crystal; symmetry; system; functional; remark; formation energy [eV/atom]
ScGaAl2O6; R3; -; PBEsol; -; -2.93
MgHg7O8; No. 156; -; PBEsol; -; -0.50
LiAlVP3; No. 40; -; SCAN; doubtful: it includes the strain energy of another functional's geometry; -0.34
Mo4MnSi3; No. 140; -; PBE; -; -0.41
Zr2TaC; No. 194; -; SevenNet-0 (machine-learned potential); -; -0.34
Fe3Ta4O13; Cm; -; PBE+U; -; -2.68
TbNi4C4; No. 137; -; PBE; -; 0.19
Sn2SSe3; No. 164; P-3m1 chemical order, 25% hetero-pairs; PBE+D3; doubtful: it includes the strain energy of another functional's geometry; -0.34
MgZnSe2; No. 160; -; r2SCAN; doubtful: it includes the strain energy of another functional's geometry; -1.13
AlB3N4; No. 44; -; SevenNet-0 (machine-learned potential); doubtful: it includes the strain energy of another functional's geometry; -0.91
GeAl; No. 65; -; PET-OMAD-S (machine-learned potential); -; 0.15
LiScN2Cl2; No. 14; -; PET-MAD-S 1.6 (machine-learned potential); -; -1.29
K2PbHfO4; No. 164; -; MACE-MPA-0 (machine-learned potential); -; -1.70
InGa5Sc2N8; No. 111; -; PBE; doubtful: it includes the strain energy of another functional's geometry; -0.76
SnGe4Te5; No. 139; -; PBE; -; -0.10
InGaO3; No. 155; -; PBE; -; -1.65
Mg5S4Se; No. 160; -; r2SCAN; doubtful: it includes the strain energy of another functional's geometry; -1.61
CoZrNi2Si4; Pm; -; PBEsol; -; -0.56
PtAgNiAl; No. 47; -; r2SCAN; -; -0.39
MoRe; No. 156; -; TPSS; doubtful: it includes the strain energy of another functional's geometry; 0.22
Al2SeS; P3m1; -; LDA; -; -0.81
CsW2O6; No. 227; -; PBE; -; -2.16
RuCoNi2Si8; P4mm; -; PBEsol; -; -0.48
ZrMo3N4; P-3m1; -; PBEsol; -; -0.84